DFT (PBEsol) run on InPt₅ in #189, -1.6% isotropic strain within the (0001) plane finished: mean density of states in a window of roughly ±0.2 eV centred on EF = 1.056 states/eV per atom, E(ε) − E(0) = 8.739 meV per atom, mean in-plane normal stress in the tension-positive convention = -5.668 GPa
DFT (r2SCAN) run on Mo₄O₁₆PbSn₃ in #146 finished: electron effective mass m* = 4.63 m_e
PBE0 run on wurtzite InN in P63mc, -2.4% uniaxial strain along [11-20] finished: E(ε) − E(0) = 5.175 meV per atom, uniaxial stress (tension positive) = -4.359 GPa
DFT (r2SCAN) run on CuNiZn in #74 finished: mean atomic volume = 12.3 Å3/atom
mBEEF run on AuO₄Re in #82 finished: mean atomic volume = 19.9 Å3/atom
DFT (PBEsol) run on Cl₆RbRe in #148, -1% isotropic strain within the (10-10) plane finished: mean density of states in a window of roughly ±0.2 eV centred on EF = 0.561 states/eV per atom, DOS spin polarization near EF = 99.97 %, largest atomic spin magnetic moment = 1.251 μ_B, E(ε) − E(0) = 0.339 meV per atom, mean in-plane normal stress in the tension-positive convention = -0.233 GPa
PET-OMAD-S (machine-learned potential) run on AsAuCaSr in #216 finished: E_f = -0.94 eV/atom
DFT (r2SCAN) run on Ag₂NiSn in #123 finished: ab-plane ρ × λ = 8.684 10⁻¹⁶ Ω m², c-axis resistivity–mean free path product = 9.863 10⁻¹⁶ Ω m²